Calculated properties

| formula | symmetry | system | theory | remark | result | lab value |
|---|---|---|---|---|---|---|
| La2PdO4 | No. 139 | on the lattice of La2CuO4 | LDA | - | density of states within about 0.2 eV of the Fermi level 0.213 states/eV per atom | - |
| tetrairon nitride | No. 221 | +1% uniaxial strain along [001], other dimensions held | PBE | - | magnetic moment 2.04 μB/atom | unstrained Fe4N (Pm-3m): saturation moment per atom 1.77 μB |
| LuBiGa2O6 | No. 123 | on the lattice of LuBiAl2O6 | PBE | doubtful: a control may not isolate what it is meant to, or may not be quite as described | calculated smallest direct gap 2.831 eV | - |
| Mo5Cr2 | No. 69 | -1% biaxial strain in the (001) plane | PBEsol | - | longest distance from Cr to its first shell of neighbours 3.042 Å; strain normal to the (001) plane 0.982 % | - |
| Al2AsSb | P3m1 | - | PBE0 | - | calculated band gap 1.46 eV | - |
| indium monosulfide | - | 2D sheet | HSE06@PBE | - | calculated smallest direct gap 3.064 eV | - |
| Pt4S3Se3Te2 | No. 6 | -1.6% uniaxial strain along [010] | PBE | - | density of states within about 0.4 eV of the Fermi level 0.229 states/eV per atom | - |
| Rb2PdTe2 | No. 71 | -1.5% biaxial strain in the (001) plane | LDA | - | volume 31.8 Å³/atom | - |